Computed values

Crystal & Symmetry & Case & Method & Remark & Energy of formation [eV per atom] & expt. \\
\hline
Ta3Pt2 & I4/mmm & - & DFT (r2SCAN) & - & -0.5 & - \\
K2SrBe2F8 & R-3m & - & SevenNet-0+D3(BJ) (machine-learned potential) & - & -3.4 & - \\
YScGe & I4/mmm & - & DFT (LDA) & doubtful: it includes the strain energy of another functional's geometry & -0.8 & - \\
HfCo4Al5 & P4/mmm & - & hybrid DFT (HSE06) & doubtful: it includes the strain energy of another functional's geometry & -0.4 & - \\
ZrGe & P6_3/mmc & started as wurtzite & SOGGA & - & -0.3 & - \\
ZrGaCd2 & I4/mmm & - & PET-OMAD-S (machine-learned potential) & - & -0.2 & - \\
In6AlSb7 & R3m & - & PBEsol+D3(BJ) & doubtful: it includes the strain energy of another functional's geometry & 0.0 & - \\
Sc5HfLi4 & P4/mmm & - & PET-OMat-S (machine-learned potential) & - & 0.2 & - \\
NaCd2InS4 & I-42m & - & hybrid DFT (HSE06) & - & -0.9 & - \\
Y2AuIr & Fm-3m & - & SCAN+rVV10 & - & -1.0 & - \\
HfZrB2 & P4/mmm & - & DFT (LDA) & doubtful: it includes the strain energy of another functional's geometry & -0.4 & - \\
BiSb3As4Se4 & Cm & - & r2SCAN+D3(BJ) & - & -0.1 & - \\
MgCd4S4Se & Imm2 & - & PET-MAD-S 1.6 (machine-learned potential) & - & -1.0 & - \\
In2B2PAs3 & Cm & - & RPA@r2SCAN & - & 0.1 & - \\
Nb5MoPt4 & P4/mmm & - & SevenNet-l3i5 (machine-learned potential) & - & -0.5 & - \\
FeTlAl & I4mm & - & DFT-PBEsol & - & 0.3 & - \\
Sr3Sc2TiO9 & P-3m1 & - & SevenNet-0 (machine-learned potential) & - & -3.0 & - \\
La2Si2O7 & P2_1 & - & SCAN+rVV10 & doubtful: it includes the strain energy of another functional's geometry & -3.4 & - \\
TaMo3 & Immm & - & DFT (LDA) & doubtful: it includes the strain energy of another functional's geometry & -0.1 & - \\
WSn3Se8 & P3m1 & - & MS2 & doubtful: it includes the strain energy of another functional's geometry & -0.3 & - \\
Sr2AgCuS2F2 & P-4m2 & - & rSCAN & doubtful: it includes the strain energy of another functional's geometry & -2.3 & - \\
VW & Pm-3m & - & RPA@r2SCAN & - & 0.0 & - \\
MnAu5Sb & P4/mmm & - & MACE-MPA-0 (machine-learned potential) & - & 0.0 & - \\
CsScO2 & R-3m & - & RPA@r2SCAN & doubtful: it includes the strain energy of another functional's geometry & -2.9 & - \\
Ce2CuO4 & I4/mmm & - & optB88-vdW & doubtful: it includes the strain energy of another functional's geometry & -3.0 & - \\
HfTe5 & Cmcm & - & PET-MAD-S 1.6+D3(BJ) (machine-learned potential) & - & -0.5 & - \\
Sr6ZnAl & Cmmm & - & BEEF-vdW & - & -0.1 & - \\
Ba4Te3S & Pm-3m & - & PET-OMat-S (machine-learned potential) & - & -1.8 & - \\
NaCrO2 & C2/m & - & DFT-PBEsol & - & -2.0 & NaCrO2 (R-3m): formation enthalpy -875.3 kJ/mol (298 K) \\
Sb3Se3O & P63/m & - & MS2 & doubtful: it includes the strain energy of another functional's geometry & -0.4 & - \\
Ba2TaNbO7 & Amm2 & - & SevenNet-l3i5 (machine-learned potential) & - & -2.9 & - \\
SrPtPb & P2_13 & - & SCAN+rVV10 & doubtful: it includes the strain energy of another functional's geometry & -0.7 & - \\